Task: estimate the r2SCAN+rVV10 result for NaBaI3 [R-3].
Answer: ρ_calc 3.99 g/cc, formation energy with respect to competing phases 80 meV/atom and cohesive energy 3.31 eV atom⁻¹

Task: estimate the r²SCAN result for ZnBeO2 [Pna21].
Answer: ρ_calc 4.89 g/cc, formation energy with respect to competing phases 27 meV/atom and cohesive energy 4.99 eV atom⁻¹

Task: estimate the r²SCAN result for AlBa3P3 [Cmce].
Answer: ρ_calc 4.11 g/cc, formation energy with respect to competing phases -38 meV/atom and cohesive energy 4.08 eV atom⁻¹

Q: What does rev-vdW-DF2 give for BrHgI [Pmmn]?
A: The ρ_calc is 6.12 g/cc and the formation energy with respect to competing phases is 17 meV/atom.

Q: What does r2SCAN+rVV10 give for B2CCe [R-3m]?
A: The ρ_calc is 6.10 g/cc, the formation energy with respect to competing phases is -39 meV/atom, the cohesive energy is 6.77 eV atom⁻¹ and the density of states at the Fermi energy is 0.51 per eV per atom.

Q: What does r²SCAN give for AcCu3Zn2 [P6/mmm]?
A: The ρ_calc is 8.75 g/cc, the formation energy with respect to competing phases is 54 meV/atom, the cohesive energy is 3.19 eV atom⁻¹ and the density of states at the Fermi energy is 0.49 per eV per atom.

Task: estimate the r2SCAN+rVV10 result for BCl2NSr [P3m1].
Answer: ρ_calc 2.80 g/cc, formation energy with respect to competing phases 49 meV/atom and cohesive energy 5.41 eV atom⁻¹

Q: What does r2SCAN+rVV10 give for MnBrCl [P2/m]?
A: The ρ_calc is 3.83 g/cc, the formation energy with respect to competing phases is 4 meV/atom and the cohesive energy is 3.52 eV atom⁻¹.

Task: estimate the r2SCAN+rVV10 result for Ru8Th5Y3 [Pm-3m].
Answer: ρ_calc 11.01 g/cc, formation energy with respect to competing phases 71 meV/atom, cohesive energy 6.55 eV atom⁻¹ and density of states at the Fermi energy 0.45 per eV per atom

Task: estimate the r2SCAN+rVV10 result for Th2Ge2As [I4/mmm].
Answer: ρ_calc 9.20 g/cc, cohesive energy 5.82 eV atom⁻¹ and density of states at the Fermi energy 0.392 per eV per atom

Task: estimate the r2SCAN+U result for KMnNi2O6 [R-3].
Answer: ρ_calc 3.82 g/cc and formation energy with respect to competing phases 0 meV/atom

Task: estimate the r²SCAN result for Cu2N2Th [P-3m1].
Answer: ρ_calc 9.72 g/cc, formation energy with respect to competing phases 318 meV/atom and cohesive energy 5.20 eV atom⁻¹

Task: estimate the r2SCAN+rVV10 result for AsAuRa [Cmcm].
Answer: ρ_calc 8.94 g/cc, formation energy with respect to competing phases 65 meV/atom and cohesive energy 3.76 eV atom⁻¹

Task: estimate the r²SCAN result for CaYPd6 [P4/mmm].
Answer: ρ_calc 9.29 g/cc, formation energy with respect to competing phases 26 meV/atom, cohesive energy 4.55 eV atom⁻¹ and density of states at the Fermi energy 0.55 per eV per atom

Task: estimate the r²SCAN result for defect chalcopyrite CdAl2S4 [I-4].
Answer: ρ_calc 3.07 g/cc, formation energy with respect to competing phases -42 meV/atom and cohesive energy 4.03 eV atom⁻¹
Experiment gives it a density of 3.06 g/cm³ (thiogallate).

Task: estimate the r2SCAN+D4 result for CdGe2I6 [P-31m].
Answer: ρ_calc 5.16 g/cc and formation energy with respect to competing phases 4 meV/atom